{"compound": "Ag9Zn2Ga", "space_group": "P4/mmm", "system": "Cd substituting for Zn, 1 in 4", "method": "r²SCAN", "remark": "doubtful: the k-mesh, or the interpolation on it, may be too coarse", "lattice constant a [Å]": 4.063, "lattice constant c [Å]": 12.27}
{"compound": "HfNbIn", "space_group": "I4mm", "method": "r²SCAN", "lattice constant a [Å]": 3.566, "lattice constant c [Å]": 9.638}